Computed values

PBEsol ΔSCF on HSE06 geometries predicts that a Zn atom (bonded to 4 O at 1.90 to 2.02 Å; 3.4 Å from the defect's centre; 1.9 Å into the amorphous In3GaZn2O8 from the interface) at an O vacancy with added 2 H (charge +4; 2.3 Å into the amorphous In3GaZn2O8 from the interface) in a stack of all-amorphous Al₂O₃-on-In₃GaZn₂O₈ stack (remark: atoms' shifts narrowly missed their lab check; one small model of the interface; includes a wider rearrangement of the stack; an unsure alignment; the passivant doesn't stay bonded at the defect; the defect has rebonded away from its first site) has a Zn 2p core-level shift (CLS) referenced to the same atom in the defect-free cell of 0.10 eV, a Zn 2p binding-energy shift excluding final-state screening, vs. the same atom with no defect of 0.19 eV and a ΔEB^final(Zn 2p), screening term only, vs. the same atom without the defect of -0.09 eV.

DD-PBE0 on HSE06 geometries gives Fe on Y's site in cubic Y2O3 (Ia-3) (charge 0, spin 5/2, on the Y site with 6 O at a mean 2.28 Å, about S6 symmetry, nucleus: Y with 6 O at 2.24 to 2.34 Å, 3.97 Å from the atom with the most spin, mean of 6 alike) (remark: hardly checked against measurements for such a metal; the isotropic part lacks core polarization) an isotropic HFCC of ⁸⁹Y of -0.47 MHz and an Y-89 axial HFCC b (A∥ = a_iso + 2b) of -0.11 MHz.

HSE06 on r2SCAN geometries predicts that an O atom (bonded to 3 In and 1 Zn; 3.07 Å from the defect) at an O vacancy (charge 0; the missing O was bonded to 2 In and 1 Zn; nearest metals In at 1.7 Å, In at 1.9 Å, Zn at 2.0 Å, Zn at 2.9 Å and Ga at 3.6 Å) in a-In–Ga–Zn–O with cation ratio In:Ga:Zn = 2:1:2 (remark: such values missed their lab check; a learned potential made the glass; the sign means little, as η is near 1) has a ¹⁷O quadrupolar coupling constant C_Q of 2.04 MHz.

HSE06 gives interstitial Br (Brᵢ) diffusion in anatase titanium(IV) oxide (path: the lowest for long-range travel within one plane, charge -1) (remark: not checked against measurements) a minimum eigenvalue of ΔPij = Pij(saddle) − ⟨Pij(ground state)⟩, averaged over orientations, P being the elastic dipole tensor (positive for expansion) of -12.6 eV, a middle principal value of the elastic dipole difference between the transition state and the orientational average of the ground state, positive for expansion of -5.4 eV and a ΔP_max, largest principal elastic dipole of the transition state after subtracting the orientation-averaged ground-state dipole (positive for dilatation of the crystal) of 4.4 eV.

LAK on r2SCAN geometries gives an O atom (bonded to 2 In, 1 Ga and 1 Zn; to 3 In and 1 Ga without the defect; 2.03 Å from the defect) at an O vacancy holding two H (charge 0; as two H on metals; the missing O was bonded to 2 Ga and 1 Zn; nearest metals Ga at 1.6 Å, Ga at 2.1 Å, Zn at 2.1 Å, Ga at 3.2 Å and In at 3.5 Å) in amorphous In-Ga-Zn oxide (In:Ga:Zn = 10:1:1) (remark: such values missed their lab check; a learned potential made the glass; includes a lasting rearrangement of the glass) a ¹⁷O quadrupolar coupling constant C_Q of -2.24 MHz.

TASK on r2SCAN geometries gives InGaZnO4 (R3m) with Sb on 11.1% of the Ga sites (1.4×10²¹ cm⁻³) (crystal with Ga and Zn in separate layers, periodic array of neutral dopants, at the undoped r2SCAN lattice, site symmetry m, no spin-orbit coupling) (remark: not checked against measurements; another form is close in energy, and other methods may prefer it; the conduction band edge is ill-defined) a dopant-induced shift of the lowest CBM sublevel of -1.146 eV, a spectral weight (split conduction band edge, lowest level) of 51 %, an E(2nd-lowest split CBM level, doped) − E_CBM(undoped) of 0.721 eV and a spectral weight of the second-lowest sublevel of the split CBM of 48 %.

HSE06 ΔSCF on r2SCAN geometries gives a Zn atom (neighbours O at 1.84, 1.88 and 1.89 Å; nearest metal Zn at 2.94 Å; 2.34 Å from the defect) at an O vacancy (charge +2; the missing O was bonded to 1 In and 3 Zn; nearest metals Zn at 2.2 Å, In at 2.3 Å, Zn at 2.3 Å, Zn at 2.9 Å and Zn at 3.7 Å) in a-In–Ga–Zn–O with cation ratio In:Ga:Zn = 5:1:6 (remark: not checked against measurements; a learned potential made the glass; includes a lasting rearrangement of the glass; without the cell's charged background, about 0.2 eV higher per unit of positive charge) a Zn 2p XPS binding energy shift vs. the mean over Zn atoms in the defect-free film of 1.01 eV.

rev-vdW-DF2 gives atomic Cl adsorbed on Si-terminated TaSi2(10-12) precovered with 11.8 Si per nm² (1.53 nm² cell) (remark: this method missed its lab check on clean surfaces) an adsorption energy E_ads (negative = bound) of -3.72 eV and a ΔΔE_ads vs. clean surface (positive = weaker binding) of -0.09 eV.

r2SCAN predicts that a C dopant on a N site adjacent to a B dopant on a Si site (C_{N}–B_{Si}) in sinoite (disilicon dinitride oxide) (global-minimum configuration found for each charge state) (remark: the pair may not be bound; not checked against measurements) has a relaxation volume in charge state -2 with the Fermi level at the valence band maximum of 3.2 Å3, a relaxation volume in charge state -2 with the Fermi level at the conduction band minimum of -18.1 Å3, a sensitivity of the defect formation energy to biaxial tensile strain in the (001) plane, charge state -2, electron chemical potential at the VBM of -41 meV/% and a first derivative of the defect formation energy with respect to tensile strain, [100] uniaxial stress, q = -2, Fermi level pinned at the top of the valence band of -24 meV/%.

ωB97X-D3(BJ) gives the gas-phase protolysis WCl5F + HF → WCl4F2 + HCl a d(W–F) of the new bond in the first product of 1.84 Å, a Mayer bond order of the first product's new tungsten–fluorine bond of 1.10, a Hirshfeld charge of W in the first product of 0.70 e, a length of the new hydrogen–chlorine bond in the second reaction product of 1.28 Å and a second-product Mayer bond order for the newly created H–Cl bond of 0.99.

r2SCAN molecular dynamics predicts that one impact of a neutral 5 eV H atom on uncovered (1̄11) face of HfO₂ in the monoclinic phase (normal incidence, impact line 0.80 Å from an O atom 1.2 Å below the top and 1.59 Å from a Hf atom 1.2 Å below the top, slab at 0 K) (remark: the total energy wasn't well conserved; one trajectory, not a mean) has a kinetic energy of all atoms neither sputtered nor reflected at the end of the run (241 fs) of 1.74 eV, a potential energy change at the end of the simulation (241 fs) of 2.39 eV and a cumulative energy removed by heat-bath damping at the end of the run (t = 241 fs) of 0.64 eV.

harmonic transition-state theory on optB88-vdW//rev-vdW-DF2 gives the reaction Cu(P(CH3)3)(acac)* → Cu(P(CH3)3)* + acac* on Al-terminated θ-CuAl2(001) precovered with 2.7 CH3CH(CH2)CH3 per nm² (1.83 nm² cell, acac: acetylacetonate) (remark: the same calculation in rev-vdW-DF2 missed its lab check on clean surfaces' barriers; the surface itself rearranges; a bond is so stretched that an adsorbate may be little more than its pieces; the layer rearranges into a higher form than its reference, and a lower one may exist; an adsorbed state may be short-lived; it may split as it lands; the search may have missed a lower arrangement of the layer; no saddle, as the path falls straight to the products; may be too fast, as any rise to the separated fragments isn't counted) a log10(kf/s⁻¹) at 200 °C of 11.6, a log10(kf/s⁻¹) at 300 °C of 11.8 and a log10(kf/s⁻¹) at 400 °C of 11.9.

DD-r2SCAN predicts that a vacancy of Ga next to interstitial F in wurtzite GaN (P63mc) (net spin 2 μB at charge 0 and 1 μB at charge -1) (remark: the same atoms are lower as another defect; the spin is unsure; such values missed their lab check) has a full width at half maximum of the emission band at 0 K for electron capture at charge 0 of 0.39 eV.

r2SCAN gives the 90 O atoms in non-crystalline Ga-Zn oxide of metal composition Ga:Zn = 1:1 (pristine, quenched model 7) (remark: such values missed their lab check; a learned potential made the glass) a mean absolute C_Q(¹⁷O) (all sites) of 4.07 MHz, a mean abs(C_Q) of ¹⁷O (60 sites, O–metal CN = 3) of 4.77 MHz and a mean abs(C_Q) of ¹⁷O (30 sites, O–metal CN = 4) of 2.68 MHz.

harmonic transition-state theory on r2SCAN+rVV10//rev-vdW-DF2 predicts that HCHO* → HCO* + H* on the Al-terminated NiAl(100) surface (remark: the same calculation in rev-vdW-DF2 missed its lab check on barriers) has a log10(kf/s⁻¹) at 200 °C of 5.9, a log10(kf/s⁻¹) at 300 °C of 7.2, a log10(kf/s⁻¹) at 400 °C of 8.2, a log10 of the reverse rate constant in s⁻¹ at 300 °C, per site at unit coverages of 3.6 and a log₁₀ of the surface reaction probability per collision from the gas phase at 300 °C of 0.0.

r2SCAN gives an interfacial N dangling bond backed by three Ga, with F added, in Al₂O₃/GaN(0001) (d = 1.2 Å into GaN, interface 2: N-polar GaN(0001̄)/Al₂O₃) (remark: one site in one model; the site was built around H, so may be tight; a lower structure may be missing; the passivant doesn't stay bonded at the defect; the defect moves or rebonds away from this site; its depth differs with its charge; not checked against measurements) a ΔE(passivation) with F₂ molecules as the source or sink of atoms, for εF at midgap in GaN (negative values exothermic) of -2.54 eV and a passivation reaction energy (negative if exothermic) from HF, releasing 1/2 H₂, Fermi level at mid-gap of GaN of 0.27 eV.

HSE06 predicts that near-interfacial oxygen vacancy in the HfO₂/GaN(0001) system (4.8 Å into the amorphous HfO2 from interface 1, the Ga face, (0001), of GaN against HfO2, total charge +1, reaction: H in the O vacancy → the vacancy + H on a nearby anion) (remark: one path at one site in one model; a higher saddle may be missing; not checked against measurements) has a ΔE‡ (forward) of 2.60 eV and an activation energy of the reverse reaction of 0.55 eV.

rev-vdW-DF2//r2SCAN+rVV10 predicts that the reaction SiH3* → SiH2* + H* (decomposition of an adsorbed fragment; the group's H moves to a surface Si atom that is two bonds from its site) at the two atoms of one dimer (Si-SiH3 and Si-H) on otherwise clean Si(001)-2×1 with in-plane strain ε∥ = +3.0% (surface supercell of 2.51 nm²) (remark: not checked against measurements; a bare dimer is flat rather than buckled in some state; its electronic state is in doubt; on this stretched face a flat dimer may be lower) has a reaction energy of 0.72 eV.

HSE06-D3(BJ)//r2SCAN+rVV10 with a ωB97M-V cluster correction gives the etch step (*Ge)2GeI2 + HI(g) → (*Ge)GeI3 + *GeH (HI breaking the Ge-Ge back bond; once the site has reacted with 1 HI) on H-Ge(100) surface (2×1, 1 H on each dimer atom) (in-plane cell area of 1.28 nm²) (remark: r2SCAN+rVV10 missed its lab check on barriers; a lower path may exist) a forward barrier from the adsorbed state of 1.47 eV, a relative TS energy (separated reactants = 0) of 1.15 eV, an activation energy of the reverse reaction of 1.58 eV and an overall forward barrier (maximum energy rise between any two states in reaction order) of 1.47 eV.

PBEsol ΔSCF on HSE06 geometries gives an N atom (bonded to 3 Si at 1.65 to 2.01 Å; 1.6 Å from the defect's centre; 3.7 Å into the amorphous Si3N4 from the interface at the N face (000-1) of Al0.25Ga0.75N) at an N vacancy (charge +1; 2.3 Å into the amorphous Si3N4 from the interface at the N face (000-1) of Al0.25Ga0.75N) in a stack of Si₃N₄ on polar-face Al₀.₂₅Ga₀.₇₅N (remark: atoms' shifts narrowly missed their lab check; one small model of the interface; includes a wider rearrangement of the stack; a bond of the stack has broken; a lower structure may be missing; includes this model's interface dipole) a N 1s CLS vs. the mean BE in the defect-free Al₀.₂₅Ga₀.₇₅N interior of -0.07 eV, an initial-state (IS) core-level shift ΔEIS of N 1s, with the mean binding energy inside the defect-free Al₀.₂₅Ga₀.₇₅N taken as zero of -0.67 eV and a N 1s final-state shift vs. the average peak position in the interior of the pristine Al₀.₂₅Ga₀.₇₅N of 0.60 eV.

r2SCAN gives the F-43m CdTe host with arsenic incorporated at 6.25% of the tellurium lattice positions (9.0×10²⁰ cm⁻³) (periodic dopant array, charge state q = 0, cell fixed to the undoped r2SCAN+rVV10 lattice, no SOC) (remark: the same calculation in HSE06 missed its lab check) a doping-induced increase in optical bandgap of 0.267 eV, a hole conductivity effective mass of 0.632 m_0 and a bare plasma energy of 1.40 eV.

HSE06 gives N on O's site with added H near the interface of amorphous Al2O3 on ZnO(11-20) (2.3 Å from interface 1 on the ZnO side) (remark: one site in one model; the passivant doesn't stay bonded at the defect; not checked against measurements) a binding energy with respect to atomic H (positive = exothermic binding), q = +3 → +3 of 3.57 eV and a binding energy with respect to atomic H (positive = exothermic binding), q = +1 → +1 of 4.20 eV.

r2SCAN+rVV10 gives a slab model of the orthorhombic Pca21 ZrO₂ (111) surface (free-standing, 6 cation layers) (polarization along c, 1×2 surface cell, positive and negative polar surfaces bearing 2 OH⁻ and 2 H⁺ respectively, Y-doped (2 on Zr sites, with 1 O vacancy, per 92 Å² cell), dopants in the surface cation layer on the negative side) (remark: this method missed its lab check; includes a lasting rearrangement of the host) an Y segregation energy relative to the slab centre (negative if favourable) of -1.133 eV per Y.

dielectric-dependent r2SCAN hybrid on r2SCAN geometries predicts that the Si vacancy at the C core of the Lomer edge dislocation in SiC (F-43m) (Burgers vector 1/2⟨110⟩, line along ⟨110⟩, glide plane (001), core structure: 5/7 ring, one defect per 12.3 Å of line) (remark: the same calculation in r2SCAN missed its lab check in Si; the crystal between the cell's cores is strongly sheared; a neighbour fills the vacancy at the core or in the bulk) has a segregation energy from the bulk (charge state +2) to the dislocation core (charge state +1), Fermi level at mid-gap, sign chosen so that positive means attraction of 2.92 eV.

r2SCAN gives Mo_i in amorphous Zn₂SiO₄ (in charge state 0, mean value across supercells) (remark: a learned potential made the glass; a saddle is unconfirmed) a Bader atomic charge of Mo at the TS of the hop of 1.43 e, a N↑ − N↓ at the saddle point of migration of 4 Bohr magnetons, a d_min(Mo–X), X = any atom, migration saddle point of 2.04 Å and a host strain energy at the saddle point of the hop of 7.78 eV.

HSE06 predicts that a C dangling bond (backed by three C, a C on a Si site of the top layer) with added SH near the interface of SiO2 on the polar faces of 4H-SiC (model 4) (1.1 Å deep in 4H-SiC, interface 1, Si-face (0001) 4H-SiC/SiO₂) (remark: one site in one model; shallow levels aren't counted; a lower structure may be missing; its depth differs with its charge) has an energetically favored charge state across the whole 4H-SiC bandgap of 0.00 e.

HSE06 on r2SCAN geometries predicts that a Zn atom (bonded to 5 O; to 4 O without the defect; 3.67 Å from the defect) at interstitial H (charge -1; as H on metal; nearest metals Zn at 1.6 Å, Ga at 2.2 Å, Ga at 2.6 Å, Ga at 3.0 Å and Zn at 3.1 Å) in a-In–Ga–Zn–O with cation ratio In:Ga:Zn = 1:1:4 (remark: such values missed their lab check; a learned potential made the glass; usually not the lowest form at this charge; includes a lasting rearrangement of the glass) has a ⁶⁷Zn NQCC (C_Q) of 9.0 MHz.

DD-PBE0 on HSE06 geometries predicts that Si on Hf's site next to Si on Hf's site in HfZrO4 (Pc) (polar orthorhombic phase, Hf and Zr in alternate (001) planes, charge +1, spin 1/2, about C1 symmetry, nucleus: Zr with 7 O at 2.05 to 2.66 Å, 2.66 Å from the atom with the most spin) (remark: a lower, rearranged state exists; the isotropic part lacks core polarization) has a ⁹¹Zr anisotropic hyperfine coupling constant b (A∥ = a + 2b) of 0.16 MHz.

ωB97X-D3(BJ) predicts that gas-phase ligand exchange between AlH₂Cl and BH₃ to form AlH₃ and BH₂Cl has a bond length r(Al–Cl) (reactant 1, reacting bond) of 2.10 Å, an Al–Cl Mayer bond order in the first reactant (reacting bond) of 1.18, a Hirshfeld atomic charge on aluminum in reactant 1 of 0.52 e, an internuclear distance of the reacting B–H bond in the second reactant of 1.20 Å, a second-reactant Mayer bond order for the B–H bond that undergoes reaction of 0.98 and a q_Hirshfeld(B) in reactant 2 of 0.18 e.

optB88-vdW//rev-vdW-DF2 predicts that the ALD surface step MoO₂Cl₂* + Al* → MoO₂Cl* + AlCl* on Mo(321) with 5.4 nm⁻² of preadsorbed Al (A = 1.11 nm²) (remark: the same calculation in rev-vdW-DF2 missed its lab check on clean surfaces' barriers; it may split as it lands) has a reaction barrier referenced to the separately adsorbed reactants of 0.39 eV.

r2SCAN+rVV10 predicts that the band of the O-H stretch of weakly hydrogen-bonded OH bonded to Si (one mode per cell) at the reacting site after the step O-SiMe3* + SiH2Cl2 → O-SiH2Cl* + SiMe3Cl (earlier: SiMe3(NMe2) binds at O-H and loses NMe2 as HNMe2) on Q³ α-cristobalite SiO₂(101) surface (4.9 SiOH nm⁻²) (simulation cell of 1.6 nm²) (remark: such values missed their lab check in r2SCAN+rVV10; the product may have lower forms; rough for a hydrogen-bonded group) has an anharmonic frequency (Morse estimate) of 3547 cm⁻¹.

RPBE gives the Ag monomer at an A step (square microfacet) on Pt(111) (remark: the same calculation in r2SCAN+rVV10 missed its lab check on barriers) a migration barrier on the upper terrace, by hopping of 0.095 eV, a ledge diffusion barrier, hopping at the foot of the step of 0.301 eV, a step-edge crossing barrier for a downward hop, referenced to the adatom at the upper edge of 0.145 eV and an EES (hopping), descent saddle relative to terrace saddle of -0.011 eV.